Calculated properties

formula & symmetry & system & functional & remark & result \\
\hline
diamond-cubic Ge & Fd-3m & Pd on Ge's site, net spin 0 μB at charge 0 and 1 μB at charge -1 & HSE06 + one-dimensional multiphonon theory & the spin is unsure; the carrier changes its orbital on the way; from an extrapolated curve; other routes probably dominate; such values missed their lab check badly, and real capture can be far faster & electron capture cross section by direct multiphonon emission at 300 K for the defect in charge state 0 3.9e-19 cm²; electron capture cross section by direct multiphonon emission at 150 K for the defect in charge state 0 2.1e-21 cm²; electron capture cross section by direct multiphonon emission at 450 K for the defect in charge state 0 3.7e-18 cm²; electron capture coefficient Cn at 300 K by direct multiphonon capture, initial charge state 0 9.8e-12 cm³/s; activation energy of the electron capture cross-section near 300 K, charge state 0 0.17 eV \\
the reaction TaCp(CO)2* → TaCp(CO)* + CO* on N-terminated ε-TaN(10-11) & - & - & optB88-vdW//rev-vdW-DF2 & this method puts whole depositions too far uphill; a pose with a barely broken bond is lower & energy change of the surface reaction, each species adsorbed on its own -0.46 eV \\
α-alumina & - & Ga replacing Al next to Zn replacing Al (GaAl–ZnAl), charge 0, spin 1/2, about C1 symmetry, nucleus: Al with 6 O at 1.85 to 1.96 Å, 1.92 Å from the atom with the most spin & r²SCAN on HSE06 geometries & HSE06, which gave the structure, may spread the hole too far; the isotropic part lacks core polarization & a_iso(²⁷Al) -12.0 MHz; ²⁷Al dipolar hyperfine coupling b (A∥ = a_iso + 2b) 0.52 MHz \\
β-Si3N4(0001) with 6.0 Si-H and 6.0 NH per nm² & - & Br atom (no bond to the surface; accepting 3 H bonds from N) of reacted HBr (split into Br (with no bond to the surface) and H (on N)), coverage 0.67 per nm² & r²SCAN+rVV10 & other products may be lower & shortest d(H···A) of the accepted N–H···A hydrogen bonds 2.13 Å; vertical position with respect to the top non-H surface atom prior to adsorption 2.1 Å \\
Ti_Co at the Σ3 (112)[1-10] STGB in fluorite-type CoSi2 & - & 0.96 at/nm² of solute & PBEsol + Landauer transport & the same calculation in r2SCAN missed its lab check on pure metals' clean boundaries; may not be converged & increase in resistance-area product over the clean boundary 0.1 fΩ m²; RA 1.70 fΩ m²; 1 − T̄ (T̄ = mean electron transmission probability) 58.1 %; area-normalized Landauer conductance 0.3420 ×10¹⁵ S/m² \\
beta-gallium oxide & - & Be replacing Ga next to Ti replacing Ga (BeGa–TiGa), charge +1, spin 1/2, on the Ga site with 4 O at a mean 1.84 Å and the Ga site with 6 O at a mean 2.00 Å, about Cs symmetry, nucleus: O with 1 Be at 1.59 Å and 2 Ga at 1.83 to 1.94 Å, 2.68 Å from the atom with the most spin, mean of 2 alike & HSE06 & - & ¹⁷O A-tensor eigenvalue of smallest magnitude 1.18 MHz; principal component of A(¹⁷O) with the second-largest magnitude 1.36 MHz; ¹⁷O principal hyperfine coupling constant (largest in magnitude) -12.0 MHz; core spin-polarisation contribution to A_iso(¹⁷O) 3.48 MHz \\
ruthenium & P6_3/mmc, hexagonal & Cu-Cl complex (substitutional Cu and off-center substitutional Cl on two Ru sites), separated by 2.73 Å, their lattice sites by 2.65 Å, 2 host atoms adjacent to both, 4 Ru around Cl, 96-site supercell & r2SCAN & - & relaxation volume change ΔV_rel on pairing -0.3 Å^3; maximum host-atom displacement 0.08 Å; Cu Bader charge 0.08 e; nearest Cu–Ru separation 2.61 Å; off-centre shift of copper relative to its lattice site 0.07 Å; Cl Bader charge -0.49 e \\
the reaction Ti(CH3)2Cp2* + H* → Ti(CH3)Cp2* + CH4* on Si/Ti-terminated C54-TiSi2(131) (axes a < b < c) & - & - & harmonic transition-state theory on RPBE//rev-vdW-DF2 & an adsorbate's ring lies on the surface, and has nearly left its metal; only an estimate, as no saddle converged & base-10 logarithm of the per-site reverse rate constant in s⁻¹ at 300 °C and unit coverages 1.3 \\
In-Ga-Zn oxide (amorphous, 5:1:6 metal atomic ratio) & - & O atom (bonded to 2 In and 3 Zn; to 2 In and 4 Zn without the defect; 2.59 Å from the defect) at interstitial H (charge +1; as a hydroxyl; nearest metals Zn at 2.2 Å, In at 2.5 Å, Zn at 2.5 Å, In at 2.5 Å and In at 2.6 Å) & LAK on r²SCAN geometries & such values missed their lab check; a learned potential made the glass & ¹⁷O quadrupolar coupling constant C_Q 2.86 MHz \\
monoclinic hafnium oxide & - & Nb replacing Hf next to the F interstitial (Nb_{Hf}–F_{i}), charge +1, spin 1/2, about C1 symmetry, nucleus: Hf with 7 O at 2.06 to 2.27 Å and 1 F at 2.23 Å, 2.2 Å from the atom with the most spin & PBEsol on HSE06 geometries & the isotropic part lacks core polarization & Hf-177 isotropic HFCC -7.06 MHz; ¹⁷⁷Hf dipolar HFC A_dip (A∥ = A_iso + 2A_dip) 1.04 MHz \\
gaseous SiBr & - & name: bromosilylidyne radical & binary-encounter-Bethe (BEB) theory on G0W0 levels//ωB97X-D3(BJ) & this method missed its lab check & maximum total electron-impact ionization cross section 8.52 Å² \\
zirconium silicate & I4_1/amd, tetragonal & N replacing O next to P replacing Si (NO–PSi), charge -1, spin 1/2, about C1 symmetry, nucleus: N with 1 P at 1.56 Å and 2 Zr at 2.11 to 2.21 Å, part of the defect, 4.37 Å from the atom with the most spin & r²SCAN on HSE06 geometries & this charge is never the stable one; in a test radical the isotropic part was over 25% off the all-electron value & isotropic ¹⁴N hfcc 0.68 MHz; nitrogen-14 anisotropic hyperfine parameter (A∥ − a)/2 0.05 MHz \\
4H-silicon carbide & - & Re replacing Si (ReSi), 4H polytype, charge 0, spin 1/2, on the hexagonal site of Si, about Cs symmetry, nucleus: Si with 4 C at 1.88 to 1.90 Å, 3.12 Å from the atom with the most spin, mean of 2 alike & r²SCAN on HSE06 geometries & a mean over unlike nuclei or directions; the isotropic part lacks core polarization & A_iso(²⁹Si) -10.6 MHz; ²⁹Si anisotropic hyperfine parameter b (with A∥ = a + 2b) -1.43 MHz \\
polar orthorhombic HfO2 (space group Pca2_1) with 3.12% of the cations replaced by La and 1.56% of the anions replaced by H & - & zero stress, one Hf31LaO63H SQS supercell, coherent switching path through the t-phase & r2SCAN & not checked against measurements & transition-state energy for polarization switching, relative to the initial polar state 85.0 meV per formula unit; energy difference between the reversed and initial states at fixed dopant positions 12.7 meV per formula unit; spontaneous polarization Ps (half the switched charge along c) 49.6 μC cm⁻² \\
a free-standing (-111) film of 6 cation layers cut from monoclinic (P21/c) Hf0.5Zr0.5O2 & - & Hf and Zr in alternate planes, bare, doped with 1 N for O and 1 F for O per 44 Å² cell, dopants in the outermost cation layer & one-shot HSE06 on r²SCAN+rVV10 orbitals and geometries & not checked against measurements; the k-mesh can miss a band edge & ionization energy of the surface near the dopants 7.19 eV; far-side ionization potential (IP) 7.58 eV; surface electron affinity on the side of the slab closer to the dopants 2.06 eV; EEA at the face opposite the dopant side 2.45 eV; calculated band gap (counting any surface states) 5.1 eV \\
S on O's site near the interface of amorphous SiO2 on monolayer MoS2 & - & 7.0 Å into the amorphous SiO2 from interface 2, at a site bonded to 2 Si & HISS & one site in one model; shallow levels aren't counted & stable charge state across the band gap of monolayer MoS2 0.00 e \\
amorphous gallium zinc oxide with an atomic Ga:Zn ratio of 1:1 & - & Zn atom (bonded to 4 O; 3.50 Å from the defect) at an O vacancy holding one H (charge -1; as H on metal; the missing O was bonded to 2 Ga and 1 Zn; nearest metals Ga at 1.2 Å, Ga at 1.8 Å, Zn at 2.1 Å, Ga at 3.4 Å and Ga at 3.7 Å) & HSE06 on r²SCAN geometries & such values missed their lab check; a learned potential made the glass; metals trap two of the electrons & ⁶⁷Zn NQCC (C_Q) 19.2 MHz \\
gas-phase N2H4 activation by Rh(CH2CHCH2)(CO) through oxidative addition to yield Rh(CH2CHCH2)(NH2)2(CO) & - & - & transition-state theory with Eckart tunneling on ωB97M-V//ωB97X-D3(BJ) & this method missed its lab check on rates; spin-contaminated; may be far slower at low pressure & decadic logarithm of the reaction rate constant in cm³ per molecule per second at 100 °C in the high-pressure limit -25.5; decadic logarithm of the reaction rate constant in cm³ per molecule per second at 200 °C in the high-pressure limit -23.2; decadic logarithm of the reaction rate constant in cm³ per molecule per second at 300 °C in the high-pressure limit -21.6; decadic logarithm of the reaction rate constant in cm³ per molecule per second at 400 °C in the high-pressure limit -20.5 \\
a-InGaZnO4 obtained at a quenching rate of 270 K ps⁻¹ & - & H atom (neighbours Ga at 1.59 Å (which has 4 O), Ga at 1.74 Å (3 O); nearest O at 2.39 and 2.49 Å) at an O vacancy holding one H (charge 0; as H on metal; the missing O was bonded to 1 In and 2 Ga; nearest metals Ga at 1.7 Å, Ga at 1.7 Å, Zn at 2.9 Å, In at 3.4 Å and Zn at 3.5 Å) & r2SCAN & not checked against measurements; a learned potential made the glass; this form is never the stable one in HSE06 & ¹H isotropic hyperfine coupling constant 3.2 MHz; ¹H HFCC (smallest-magnitude principal component) 2.2 MHz; ¹H hyperfine interaction along the principal axis of second-strongest coupling 2.6 MHz; largest-magnitude principal value of the ¹H hyperfine tensor 4.7 MHz \\
zinc oxide & - & Cu replacing Zn next to a missing O atom (CuZn–VO), spin state with total moment 0 μB for defect charge +1 and 1 μB for defect charge 0 & HISS & one charge is never the lowest (negative U); this method missed its lab check & charge-state transition level (+/0) referenced to the VBM 2.95 eV; charge-state transition level (+/0) under the CBM 0.52 eV \\
In2O3(111) (bixbyite, hydroxylated, bridging OH: 3.4 nm⁻²) & - & surface O atom (bonded to 3 In, and to Ga of the adsorbate; 0.4 Å below the adsorbate-free surface's top heavy atom) beside the adsorbed product of the step O-GaMe2* + H2O → O-GaMe(OH)* + CH4 (earlier: GaMe3 binds at O-H and loses Me as CH4), adsorbed at a surface density of 0.56 × 10¹⁴ per cm² & PBEsol ΔSCF on r²SCAN+rVV10 geometries & its lab check passed, but had no case like this; the product may have lower forms & EB(O 1s) (adsorbate-free surface E_vac = 0, calibrated to one experimental line) 534.55 eV; XPS chemical shift of O 1s from the substrate component 0.50 eV \\
zinc-blende CdS & F-43m & Pt on Cd's site & r²SCAN with HSE06 band edges & such peaks were too low in GaN & Eem (radiative e⁻ capture, initial charge +1) 0.94 eV \\
gallium nitride & - & P replacing N next to the F interstitial (P_{N}–F_{i}), spin state with total moment 0 μB for defect charge +3 and 1 μB for defect charge +2, metastable form of the defect at charge +3 & DD-r²SCAN & it has rearranged away from the named sites; one charge is never the lowest (negative U); such values missed their lab check & photoluminescence linewidth at 0 K for recombination of a conduction-band electron with the defect in charge state +3 0.39 eV \\
In-Ga-Zn oxide (amorphous, 4:1:1 metal atomic ratio) & - & O atom (bonded to 3 In at 2.08 to 2.13 Å), no defects, quench #6 & r²SCAN with semicore states & such values missed their lab check; a learned potential made the glass & ¹⁷O quadrupolar coupling constant C_Q 4.78 MHz \\